Simulation summary

We ran r2SCAN molecular dynamics on the N PKA in Si2N2O (sinoite-type, c < b < a setting, 3-coordinated by Si, 200-atom cell, T = 0 K, PKA aimed ~3° off a bond axis, towards the bonded neighbour, 3° from the closest bond direction, 167° from c, passing 0.1 Å from the Si atom 1.7 Å ahead, one run, E_PKA = 74 eV) and found that its E_pot(t = 26.08 fs) − E_pot(perfect crystal) is 29.72 eV, its E_pot(t = 38.86 fs) − E_pot(perfect crystal) is 35.43 eV, its E_pot(t = 58.28 fs) − E_pot(perfect crystal) is 46.12 eV, its E_pot(t = 88.49 fs) − E_pot(perfect crystal) is 48.41 eV, its E_pot(t = 130.7 fs) − E_pot(perfect crystal) is 41.46 eV and its E_pot(t = 195.63 fs) − E_pot(perfect crystal) is 37.23 eV. We ran PBEsol on r2SCAN geometries on the As PKA in InGaAs2 (CuAu-type ordered zinc blende, 2 Ga + 2 In nearest neighbours, 144-atom supercell, 0 K, PKA along [-1 0.89 0.53], 12° from the nearest bond, impact parameter 0.5 Å to the Ga atom 2.4 Å ahead along the path, single trajectory at E_PKA = 10.9 eV) (remark: not checked against measurements) and found that its trajectory maximum of E_pot − E_pot(perfect crystal) is 7.36 eV. We ran r2SCAN molecular dynamics on the P PKA in GaP (space group F-43m) (single 13.1 eV recoil event, 4 Ga nearest neighbours, 144-atom supercell at 0 K, initial velocity ~3° from [100] and 52° from the vector to one of those neighbours, aimed to miss the Ga atom 4.2 Å ahead by 1.8 Å) and found that its E_pot(t = 3.76 fs) − E_pot(perfect crystal) is 0.72 eV, its E_pot(t = 5.04 fs) − E_pot(perfect crystal) is 1.25 eV, its E_pot(t = 7.69 fs) − E_pot(perfect crystal) is 2.60 eV, its E_pot(t = 12.04 fs) − E_pot(perfect crystal) is 4.77 eV, its E_pot(t = 17.01 fs) − E_pot(perfect crystal) is 6.22 eV and its E_pot(t = 26.73 fs) − E_pot(perfect crystal) is 6.98 eV. When the Sb PKA in GaSb (space group F-43m) (single 13.1 eV recoil event, 4 Ga nearest neighbours, 144-atom supercell at 0 K, initial velocity ~3° from [100] and 52° from the vector to one of those neighbours, aimed to miss the Ga atom 4.7 Å ahead by 2.0 Å) is calculated with RPBE on r2SCAN geometries (remark: not checked against measurements), the trajectory maximum of E_pot − E_pot(perfect crystal) is 9.52 eV. We ran r2SCAN molecular dynamics on a recoiling Al atom in AlF3 (α-AlF3 structure, bonded to 6 F, 176-atom cell at 0 K, kicked along [1 -0.81 -0.19 0.09], 38° from pointing at a bonded neighbour, on a line that passes 1.0 Å from the F atom 3.4 Å ahead, one trajectory after a recoil of 42.8 eV) and found that its E_pot(t = 404.63 fs) − E_pot(perfect crystal) is 13.17 eV. When the O PKA in InGaZnO4 (layered, Ga/Zn ordered, cell edges b < a < c, bound to 1 Ga and 3 In, 182 atoms in the cell, 0 K, PKA direction some 3° off [-100] (28° from the nearest bond direction), aimed 1.1 Å wide of the In atom 2.0 Å ahead, one 22.6 eV recoil trajectory) is calculated with PBEsol on r2SCAN geometries (remark: not checked against measurements; may be off, as a trajectory didn't conserve energy well; may depend on the k-points and the cell's size), the trajectory maximum of E_pot − E_pot(perfect crystal) is 14.14 eV. We ran r2SCAN molecular dynamics on the Si PKA in SiO2 (α-quartz lattice, CN = 4 (O), N_atoms = 180, T = 0 K, angle of recoil to [10-10] ≈ 3°, to an outward bond vector = 50°, impact parameter b = 1.0 Å for O at 4.0 Å along the recoil direction, E_PKA = 35.7 eV, single run) and found that its E_pot(t = 3.59 fs) − E_pot(perfect crystal) is 5.05 eV, its E_pot(t = 5.07 fs) − E_pot(perfect crystal) is 7.25 eV, its E_pot(t = 7.4 fs) − E_pot(perfect crystal) is 8.56 eV, its E_pot(t = 10.78 fs) − E_pot(perfect crystal) is 10.70 eV, its E_pot(t = 16.22 fs) − E_pot(perfect crystal) is 15.50 eV and its E_pot(t = 24.63 fs) − E_pot(perfect crystal) is 22.96 eV. When the S PKA in MoS2 (2H, PKA with 3 Mo neighbours, 150 atoms, T = 0 K, r2SCAN+rVV10 lattice, ≈3° from the reverse of one bond vector, 98° from the closest bond vector, θ_c = 133°, passing 0.2 Å from the S atom 4.8 Å ahead, one run with E_PKA = 9.09 eV) is calculated with r2SCAN molecular dynamics, the E_pot(t = 445.94 fs) − E_pot(perfect crystal) is 7.19 eV. We ran r²SCAN on the B PKA in BN (space group F-43m) (51.4 eV PKA bonded to 4 N, 184-atom supercell, 0 K, recoil along [1 1 0.17], 28° from the direction to a bonded neighbor, impact parameter 0.3 Å relative to the B atom 2.5 Å ahead, single trajectory) (remark: not checked against measurements) and found that its trajectory maximum of E_pot − E_pot(perfect crystal) is 40.40 eV. When a recoiling P atom in InP (space group F-43m) (bonded to 4 In, 144-atom cell at 0 K, kicked about 3° off [111], 68° from pointing at a bonded neighbour, on a line that passes 2.2 Å from the In atom 4.4 Å ahead, one trajectory after a recoil of 9.09 eV) is calculated with RPBE on r2SCAN geometries (remark: not checked against measurements), the trajectory maximum of E_pot − E_pot(perfect crystal) is 7.47 eV. We ran r2SCAN molecular dynamics on the Sb PKA in Sb2Te3 (tetradymite structure, site with 6 Te neighbours, 140 atoms, T = 0 K, r2SCAN+rVV10 lattice, knock-on along [-0.07 1 -0.93 -0.04] at 44° to the closest bond direction, path passing 2.0 Å from the Sb atom 3.8 Å ahead, one run, E_PKA = 9.95 eV) and found that its E_pot(t = 863.26 fs) − E_pot(perfect crystal) is 5.57 eV. When the Ga PKA in GaN (space group P6_3mc) (WZ, PKA coordinated by 4 N, 192 atoms, 0 K, [0.91 -0.22 -0.69 -1] recoil, 48° to a PKA→bonded neighbor vector, impact parameter b = 0.9 Å for N 4.5 Å downrange, single run, E_PKA = 29.7 eV) is calculated with PBEsol on r2SCAN geometries (remark: not checked against measurements), the trajectory maximum of E_pot − E_pot(perfect crystal) is 21.52 eV. We ran r2SCAN molecular dynamics on a recoiling Si atom in SiGe (space group F-43m) (bonded to 4 Ge, 144-atom cell at 0 K, kicked along [-1 0.15 0.55], 46° from pointing at a bonded neighbour, on a line that passes 1.1 Å from the Ge atom 4.5 Å ahead, one trajectory after a recoil of 29.7 eV) and found that its E_pot(t = 37.41 fs) − E_pot(perfect crystal) is 10.26 eV, its E_pot(t = 56.52 fs) − E_pot(perfect crystal) is 15.73 eV, its E_pot(t = 82.46 fs) − E_pot(perfect crystal) is 18.23 eV, its E_pot(t = 125.42 fs) − E_pot(perfect crystal) is 23.75 eV, its E_pot(t = 185.04 fs) − E_pot(perfect crystal) is 22.45 eV and its E_pot(t = 279.22 fs) − E_pot(perfect crystal) is 17.80 eV. We ran r2SCAN molecular dynamics on the Al PKA in AlSb (space group F-43m) (9.95 eV PKA bonded to 4 Sb, 144-atom supercell, 0 K, recoil along [-1 1 0.2], 43° from the direction to a bonded neighbor, impact parameter 0.6 Å relative to the Al atom 4.3 Å ahead, single trajectory) and found that its E_pot(t = 36.41 fs) − E_pot(perfect crystal) is 3.63 eV, its E_pot(t = 54.12 fs) − E_pot(perfect crystal) is 5.56 eV, its E_pot(t = 82.91 fs) − E_pot(perfect crystal) is 6.44 eV, its E_pot(t = 122.26 fs) − E_pot(perfect crystal) is 6.94 eV, its E_pot(t = 179.82 fs) − E_pot(perfect crystal) is 8.22 eV and its E_pot(t = 272.34 fs) − E_pot(perfect crystal) is 7.67 eV. When the W PKA in WS2 (2H polytype, bonded to 6 S, 150-atom cell at 0 K, r2SCAN+rVV10 lattice, recoil about 3° off [10-10] and 65° from a bonded neighbour, impact parameter 1.4 Å to the W atom 2.8 Å ahead, single trajectory at 35.7 eV recoil energy) is calculated with r2SCAN molecular dynamics, the E_pot(t = 1055.81 fs) − E_pot(perfect crystal) is 17.42 eV.